crystal & space group & system & method & remark & result \\
\hline
NbTaP$_{2}$ & Pmm2, no. 25 & (010) in-plane biaxial strain of -1% & r2SCAN meta-GGA & - & density of states within about 0.2 eV of the Fermi level 0.096 states/eV per atom; energy relative to the unstrained cell 3.588 meV/atom; mean in-plane stress, positive in tension -3.510 GPa \\
MoTaHfC$_{3}$ & P3m1, no. 156 & applied [1$\bar{1}$00]–[11$\bar{2}$0] shear of +3% & DFT (PBEsol) & - & density of states within about 0.2 eV of the Fermi level 0.393 states/eV per atom; energy relative to the unstrained cell 6.289 meV/atom; shear stress 6.125 GPa \\
Pb$_{4}$GeSn$_{3}$ & P2, no. 3 & uniaxial strain ∥ [001]: -1% & DFT-LDA & - & density of states within about 0.2 eV of the Fermi level 0.121 states/eV per atom; energy relative to the unstrained cell 0.381 meV/atom; uniaxial stress, positive in tension -0.370 GPa \\
WSnSe4 & P3m1 & - & rSCAN & - & density of states within about 0.2 eV of the Fermi level 0.260 states/eV per atom \\
selenium (Se) & C2/m, no. 12 & - & r2SCAN+D3(BJ) & doubtful: the k-mesh, or the interpolation on it, may be too coarse & density of states within about 0.2 eV of the Fermi level 0.115 states/eV per atom \\
NiCo$_{4}$Hf$_{5}$ & P4/mmm, no. 123 & (001) in-plane biaxial strain of +3% & r2SCAN+rVV10 & - & density of states within about 0.2 eV of the Fermi level 0.557 states/eV per atom; spin polarisation near the Fermi level 32.64 %; largest spin moment on one atom 1.423 μB \\
PtNiGeSi & Pm & at 7.5 GPa & rVV10 & - & density of states within about 0.2 eV of the Fermi level 0.252 states/eV per atom \\
Al$_{2}$Ru$_{4}$NbTi & P4/mmm, no. 123 & (001) in-plane biaxial strain of -2% & DFT (PBEsol) & - & density of states within about 0.2 eV of the Fermi level 0.569 states/eV per atom; energy relative to the unstrained cell 15.44 meV/atom; mean in-plane stress, positive in tension -8.674 GPa \\
MnCuSe$_{2}$ & P3m1, no. 156 & - & DFT (PBE) & - & density of states within about 0.2 eV of the Fermi level 0.544 states/eV per atom; mean Fermi velocity 3.609 10⁵ m/s; spin polarisation near the Fermi level 57.45 %; largest spin moment on one atom 3.998 μB \\
PtSrAs & P6$_{3}$/mmc, no. 194 & - & DFT (PBE) & - & density of states within about 0.2 eV of the Fermi level 0.646 states/eV per atom \\
BiPb & C2/m, no. 12 & (001) in-plane biaxial strain of +0.8% & DFT (PBE) & - & density of states within about 0.2 eV of the Fermi level 0.543 states/eV per atom; energy relative to the unstrained cell 0.220 meV/atom; mean in-plane stress, positive in tension 0.203 GPa \\
Al$_{6}$Co$_{2}$Ni & P4/mmm, no. 123 & at 4 GPa & PW91 & - & density of states within about 0.2 eV of the Fermi level 0.489 states/eV per atom \\
AgInO & P4/mmm, no. 123 & - & DFT-LDA & - & density of states within about 0.2 eV of the Fermi level 0.170 states/eV per atom; mean Fermi velocity 6.617 10⁵ m/s \\
CoMo$_{2}$ & Fm$\bar{3}$m, no. 225 & at 6 GPa & AM05 & - & density of states within about 0.2 eV of the Fermi level 1.227 states/eV per atom \\
CoPtFeMn & P4mm, no. 99 & - & DFT-LDA & - & density of states within about 0.2 eV of the Fermi level 0.764 states/eV per atom; mean Fermi velocity 2.961 10⁵ m/s; spin polarisation near the Fermi level -52.47 %; largest spin moment on one atom 3.336 μB \\
Bi$_{3}$TlSc$_{2}$ & P$\bar{6}$m2, no. 187 & - & revPBE & - & density of states within about 0.2 eV of the Fermi level 0.676 states/eV per atom \\